## In2SeS (space group P3m1), sheet, 3 layers
HSE06@PBE results
remark: doubtful
E_vac − E_CBM: 4.6 eV

## Zn5S3SeTe (space group Imm2), (100) surface, 7.9 Å film
HSE06 results
E_vac − E_CBM: 3.2 eV

## Si2CN4(100) surface (space group Aea2, No. 41), d_slab = 5.5 Å
PBE results
E_vac − E_CBM: 2.9 eV

## As2Te3, sheet
PBE+rVV10L results
E_vac − E_CBM: 4.1 eV

## InGaAlAs3, (100) film, thickness ≈ 8 Å, indexed as {100} in the underlying tetragonal cell, Sb substituted for the outermost As
LDA results
E_vac − E_CBM: 4.0 eV

## beta-silicon nitride(0001) surface, d_slab = 5.8 Å
PBE+D3(BJ) results
E_vac − E_CBM: 3.6 eV
lab value: Si3N4 (amorphous): electron affinity = 2.1 eV

## monoclinic InGaO3(100) surface (space group C2/m, No. 12), d_slab = 19.0 Å
PBEsol results
E_vac − E_CBM: 4.9 eV

## InGaSe2 (space group R3m), sheet, 2 layers
PBE+D3 results
remark: doubtful
E_vac − E_CBM: 4.4 eV

## ordered Ga0.4Al0.6P0.4As0.6(010) surface (space group Cm, No. 8), d_slab = 7.9 Å
PBE+D3 results
E_vac − E_CBM: 4.2 eV

## Sb4S3Te3, sheet
HSE06@PBE results
E_vac − E_CBM: 4.5 eV

## lutetium tantalate(001) surface (space group P2/c, No. 13), d_slab = 5.2 Å
PBE+rVV10L results
E_vac − E_CBM: 3.5 eV

## orthorhombic MgSiN2 (space group Pna21), (100) surface, 13.3 Å film
LDA results
E_vac − E_CBM: 2.9 eV

## MgZnO2 (space group R-3m), (10-10) surface, 4.4 Å film
PBE results
E_vac − E_CBM: 3.2 eV

## rock-salt lithium fluoride(110) surface, d_slab = 12.9 Å
PBE+D3(BJ) results
E_vac − E_CBM: 1.1 eV
lab value: LiF (Fm-3m): electron affinity = 1 eV (nanostructure, 15 nm nanocrystalline film on Si(001), not epitaxial, (e)

## NaAlSi(100) surface (space group P4/nmm, No. 129), d_slab = 8.1 Å
AM05 results
E_vac − E_CBM: 3.0 eV

## alpha-tin monoxide (space group P4/nmm, No. 129), sheet, 1-layer
r2SCAN+rVV10 results
E_vac − E_CBM: 2.4 eV
lab value: SnO (P4/nmm): electron affinity = 3.8 eV (printed film about 4 nm thick, UPS)